First-principles data

crystal	functional	remark	migration barrier of the Mo vacancy (along [310]) [eV]	migration barrier of the Mo vacancy (along [-130]) [eV]	migration barrier of the Mo self-interstitial (along [310]) [eV]	migration barrier of the Mo self-interstitial (along [-130]) [eV]
Mo self-diffusion along the Σ5 (001) twist grain boundary in bcc Mo	RPBE	the same calculation in r2SCAN missed its lab check	0.45	0.45	0.22	0.22